Calculated properties

When Na4MgGe2Se6 in C2 is calculated with SevenNet-l3i5 (machine-learned potential), the formation energy from the elements is -0.9 eV/atom. When Al5NP4 in Imm2 is calculated with DFT-PBEsol, the formation energy from the elements is -0.6 eV/atom. We ran DFT-PBEsol on Li2CaI4 in C2/m and found that its formation energy from the elements is -1.5 eV/atom. We ran DFT (r2SCAN) on Cu7Au in P-6m2 and found that its formation energy from the elements is 0.0 eV/atom. We ran DFT-PBEsol on Y8O3N3 in C222 (remark: doubtful: it relaxed to a cell whose proportions differ from the given one's by over 8%) and found that its formation energy from the elements is -2.1 eV/atom. We ran DFT (LDA) on cadmium metatantalate (CdTa2O6) in C2/m (remark: doubtful: it includes the strain energy of another functional's geometry) and found that its formation energy from the elements is -2.8 eV/atom. We ran rVV10 on a sheet of Y2O2BrI in P4mm (1 layer) and found that its formation energy from the elements is -3.1 eV/atom. When TiTa2WN4 in P3m1 is calculated with rMS-RPBEl (remark: doubtful: it includes the strain energy of another functional's geometry), the formation energy from the elements is -0.9 eV/atom. We ran DFT (LDA) on V16ON in Cmmm (remark: doubtful: it includes the strain energy of another functional's geometry) and found that its formation energy from the elements is -0.5 eV/atom. We ran revTPSS on Ga4NbVP2O16 in I-4 (remark: doubtful: it includes the strain energy of another functional's geometry) and found that its formation energy from the elements is -2.1 eV/atom. When InGa3AlP4Sb in Pm is calculated with MACE-MPA-0+D3(BJ) (machine-learned potential), the formation energy from the elements is -0.3 eV/atom. When TiIr5 in Cmmm is calculated with rev-vdW-DF2 (remark: doubtful: it includes the strain energy of another functional's geometry), the formation energy from the elements is -0.5 eV/atom.